First-principles data

| formula | space group | system | functional | remark | result |
|---|---|---|---|---|---|
| wurtzite AlN with B on 16.7% of the cation sites | - | (0001) film at 0% biaxial strain, one quasi-random Al40B8N48 cell | r²SCAN | the same calculation in r2SCAN+rVV10 missed its lab check | electromechanical coupling kt² 3.3 % |
| ZrCl4 adsorbed on bare Pt(111) | - | coverage 0.94 per nm², intact | r2SCAN+rVV10 | - | shortest bond from adsorbate Zr to surface Pt 2.51 Å; shortest bond from adsorbate Cl to surface Pt 2.42 Å; largest change in Zr-Cl bond length on adsorption 0.220 Å |
| isolated neutral O–Ga atom pair | - | energies in the center-of-mass system, collision at zero impact parameter, lowest state found | scalar-relativistic r2SCAN | not checked against measurements | distance of closest approach (at 1 eV) 1.294 Å; distance of closest approach (at 3 eV) 1.252 Å; distance of closest approach (at 10 eV) 1.152 Å; distance of closest approach (at 30 eV) 1.004 Å; distance of closest approach (at 100 eV) 0.788 Å; distance of closest approach (at 300 eV) 0.579 Å |
| restructured clean β-Ga2O3(010) after a surface uptake of 5.1 HBr nm⁻² | - | removal of one surface atom as H2O(g), 1.37 nm² supercell | rev-vdW-DF2//r2SCAN+rVV10 | not checked against measurements; a rebuilt layer, which a real surface needn't reach; an upper bound | removal energy (at the easiest site found, with any ligands taken from the surface) 2.01 eV |
| nickel grain-boundary diffusion along the CSL Σ5 (210)[001] symmetric tilt boundary in face-centred cubic copper | - | - | RPBE | the same calculation in r2SCAN missed its lab check | migration barrier of the pair of substitutional Ni and a vacancy on Cu sites (along [1-20]) 0.44 eV; migration barrier of the Ni interstitial or interstitialcy (along [001]) 0.58 eV; migration barrier of the Ni interstitial or interstitialcy (along [1-20]) 0.84 eV |
| single Sn atom adsorbed on a suspended 2H-WSe2 monolayer | - | - | HSE | such sites, shapes and spins missed their lab check | net spin moment (charge +2) 0.0 μB; distance from the Sn atom to its nearest neighbour, Se (charge +2) 2.73 Å; height of the Sn atom above the sheet's outer atomic plane (charge +2) 1.86 Å; Bader charge of the Sn atom (charge +2) 1.08 e; net spin moment (charge +1) 1 μB; distance from the Sn atom to its nearest neighbour, Se (charge +1) 2.81 Å |
| rutile TiO2 with 2 Y for Ti and 2 interstitial H in 8 formula units | - | lowest arrangement found, stress-free, space group Ima2, the ideal rutile cell's axes a ≤ b | GGA-PBEsol | the same calculation in r2SCAN+rVV10 missed its lab check; undoped rutile TiO2 comes out much too soft | soft-mode frequency along a 218 cm-1; soft-mode frequency along b 218 cm-1; soft-mode frequency along c 130 cm-1; soft-mode share of the ionic permittivity along a 0.54; soft-mode share of the ionic permittivity along b 0.54; soft-mode share of the ionic permittivity along c 0.33 |
| full-Heusler Ga2IrLi | - | structure optimized with r2SCAN | GGA-PBEsol | - | product ρλ of resistivity and mean free path (constant mean free path) 8.09 ×10⁻¹⁶ Ω m² |
| amorphous 1:3:6 indium-gallium-zinc oxide | - | O atom (bonded to 1 Ga and 2 Zn at 1.81 to 1.94 Å), undefected host, quenched structure no. 4 | r²SCAN | such values missed their lab check; a learned potential made the glass | quadrupole coupling C_Q of ¹⁷O 4.03 MHz; field-gradient asymmetry η 0.68 |
| adsorbed CH3NC on the Ni-terminated (100) surface of δ-Ni2Si (axis convention b < a < c) | - | - | rev-vdW-DF2 | this method missed its lab check | formation energy (against CH4(g), NH3(g) and H2(g)) 2.43 eV |
| Si dangling bond with three Si back-bonds near the SiO2/Si0.75Ge0.25(001) interface, the Si0.75Ge0.25 strained to Si | - | 0.8 Å into the Si0.75Ge0.25 from interface 2, total charge 0, reaction: Si• + HF → Si-F + H | HISS + transition-state theory with a kT/h prefactor | one path at one site in one model; the released atom ends up bonded, not free; the products have a lower arrangement; not checked against measurements | log10 of the zero-point-corrected reverse rate per second (at 125 °C) -6.1; log10 of the zero-point-corrected reverse rate per second (at 400 °C) 1.9 |
| gas-phase dissociative ionization e⁻ + ZnMe → Zn⁺ + CH3 + 2 e⁻ | - | - | CCSD(T)//ωB97X-D3(BJ) | not checked against measurements | thermochemical threshold energy at 0 K 10.04 eV |
| α-Al2O3 | R-3c | C on Al's site next to F on O's site, charge +2 | r²SCAN | such values missed their lab check, which had only other elements | initial-state Al 2p binding-energy shift from the perfect crystal (one atom 2.2 Å from the defect's centre) 1.35 eV; initial-state Al 2p binding-energy shift from the perfect crystal (one atom 2.5 Å from the defect's centre) 0.34 eV; initial-state Al 2p binding-energy shift from the perfect crystal (one atom 2.9 Å from the defect's centre, the lower in value of 2 sorts there) 0.81 eV; initial-state Al 2p binding-energy shift from the perfect crystal (one atom 2.9 Å from the defect's centre, the higher in value of 2 sorts there) 1.09 eV; initial-state Al 2p binding-energy shift from the perfect crystal (one atom 3.3 Å from the defect's centre) 1.02 eV |
| gaseous GaCl(NH2)⁺ | - | cation of: amidochlorogallium | ωB97M-V//ωB97X-D3(BJ) | - | ground-state spin multiplicity 1 |
| a-ZrO2 | - | reaction Zr-O + NH3 → Zr-NH2 + H-O of one molecule with one Zr-O bond, one bond chosen for a low-lying TS, d(Zr–O) = 2.03 Å, ∠Zr–O–Zr = 106° and 110° from this bond, 7 O on the attacked Zr, 3 Zr on the leaving O | PBE0-D3(BJ) on r2SCAN+rVV10 geometries | a learned potential made the glass | theoretical gap of the cell at Γ (before the molecule comes) 5.81 eV; theoretical gap of the cell at Γ (with the molecule beside it, before it reacts) 5.81 eV |
| rupture of the silicon-silicon dimer bond of SiH-Si by the aqueous HF2⁻ anion in a model silicon cluster (a nine-atom cage taken from Si(100) and passivated with hydrogen) | - | with 3 extra explicit water molecules and 1 M etchant, via an associative route | ωB97M-V/SMD//B3LYP-D4 | this method missed its lab check; no saddle was found, so a constrained structure stands in for it | electronic energy of the second transition state relative to the separated reactants (Si-Si breaks) 19.5 kJ/mol |
| Al(CH3CH(CH2)CH3)(dmap) adsorbed on Al-terminated θ-CuAl2(001) | - | dmap: 1-dimethylamino-2-propoxide | r2SCAN+rVV10//rev-vdW-DF2 | the same calculation in rev-vdW-DF2 missed its lab check | formation energy (against Al(s), CH4(g), H2O(g), NH3(g) and H2(g)) 4.79 eV |
| the reaction CN* → C* + N* on Rh(111) precovered with 4.0 C per nm² | - | 1.01 nm² cell | harmonic transition-state theory on optB88-vdW//rev-vdW-DF2 | the same calculation in rev-vdW-DF2 missed its lab check on clean surfaces' barriers | log10 of the backward rate constant in s⁻¹ (300 °C, per site at unit coverages) -0.3 |
| one excess Ni atom in methyl-terminated silicate glass (SiCOH) having 2 methyl groups per 3 Si atoms | - | in the +1 charge state, mean over the most stable site of each cell | r²SCAN | the glass is a bond-switching model | Bader charge of Ni 0.75 e; net spin moment 1 μB |
| Σ33(714) symmetric tilt grain boundary with a [11-2] tilt axis in BCC Nb | - | - | RPBE | not checked against measurements | work of separation 3.04 J/m² |
| oxygen adatom on a single layer of MoSi2N4 in vacuum, with no substrate | - | - | rev-vdW-DF2 | such values missed their lab check | transition level above valence band (0/-1) 0.51 eV; transition level below conduction band (0/-1) 1.25 eV; transition level relative to the vacuum level (0/-1) -5.07 eV |
| bare Ag(111) | - | ordered monolayer of the phosphonic acid C12H27O3P (R-PO(OH)2 → RPO3H* + ½ H2, R = dodecyl), 4.63 molecules per nm², 1 per cell | r2SCAN+rVV10 on rev-vdW-DF2 geometries | this kind of calculation missed its lab check; such changes were mostly too negative | change in work function on coating -0.72 eV |
| gas-phase reaction MoF5(NEtMe) → MoF5 + NEtMe | - | - | a collision-limit estimate on PBE0-D3(BJ) | not checked against measurements | log10 of an upper bound on the high-pressure rate constant in s⁻¹ (200 °C) -1.0; log10 of an upper bound on the high-pressure rate constant in s⁻¹ (300 °C) 2.6; log10 of an upper bound on the high-pressure rate constant in s⁻¹ (400 °C) 5.2 |
| gas-phase dissociation BH2(SiMe3)⁺ (rearranged) → BH(SiMe3) + H⁺ | - | - | ωB97M-V//ωB97X-D3(BJ) | not checked against measurements | dissociation energy at 0 K 9.49 eV |
| C6H6 on Si-terminated Mo3Si(110) | - | - | RPBE//rev-vdW-DF2 | the same calculation in rev-vdW-DF2 missed its lab check | adsorption energy (negative if bound) 0.25 eV; formation energy (against CH4(g) and H2(g)) 7.25 eV |
| low-cristobalite SiO2 (101) facet terminated by single silanols at 4.9/nm² | - | S atom (in HHfI2S; bonded to H and Hf; accepting an H bond from O) of the adsorbed product of the step O-HfI3* + H2S → O-HfI2(SH)* + HI (earlier: HfI4 binds at O-H and loses I as HI), 0.61 nm⁻² coverage | HSE06 ΔSCF on r2SCAN+rVV10 geometries | not checked against measurements; the product may have lower forms | core-level S 2p3/2 binding-energy shift (relative to S bonded to 2 H in gaseous H2S) -2.26 eV |
| (0001) face of beta-Si3N4 carrying 6.0 OH and 6.0 NH groups per square nanometer | - | etch step (*N)2(*NH)SiF + HF(g) → (*N)2SiF2···*NH2 (HF adding across the Si-N back bond (to *NH)), cell area 1.50 nm² | r2SCAN+rVV10 | one edge is a state of the slab's back; the surface is metastable, as it has a lower form | theoretical gap of the thin slab with its surface states (before the step) 4.62 eV; theoretical gap of the thin slab with its surface states (at the transition state) 4.62 eV; theoretical gap of the thin slab with its surface states (with the products adsorbed) 4.62 eV |
| pseudomorphic Cu on Pd(110) | - | - | RPBE | the same calculation in r2SCAN+rVV10 missed its lab check on wetting; the slab's magnetism may be an artefact | energy per atom to add monolayer 2 from the unstrained bulk metal 0.13 eV |
| the gas-phase ion-pair formation e⁻ + SiCl3(NHMe) → SiCl3⁻ + NHMe⁺ (rearranged) + e⁻ | - | - | PBE0-D3(BJ)//ωB97X-D3(BJ) | not checked against measurements | thermochemical threshold energy at 0 K 7.53 eV |
| product complex of the gas-phase ligand exchange Ir(acac)(cod) + SiH2Cl2 → Ir(cod)Cl + SiH2ClOC(CH3)(CHC(CH3)(O)) | - | singlet; acac: acetylacetonate, cod: 1,5-cyclooctadiene | r2SCAN-D4//ωB97X-D3(BJ) | not checked against measurements | enthalpy at 298 K relative to the separated reactants -36.4 kJ/mol |
| wurtzite AlN | P63mc | Gd on Al's site, neutral, 1e20 defects/cm³, averaged over directions | r2SCAN + T-matrix and Boltzmann transport | this method missed its lab check | lattice thermal conductivity at 300 K (free paths limited by boundaries to 20 nm) 28.7 W/(m K); lattice thermal conductivity at 300 K (free paths limited by boundaries to 100 nm) 57.7 W/(m K); lattice thermal conductivity at 300 K (free paths limited by boundaries to 1000 nm) 82.8 W/(m K) |
| reaction Ru(C6H6)* + O* → Ru(cyclo[CCHCHCHCHCH])* + OH* on Ru(0001) | - | - | r2SCAN+rVV10//rev-vdW-DF2 | the same calculation in rev-vdW-DF2 missed its lab check | activation barrier from the separately adsorbed reactants 1.92 eV |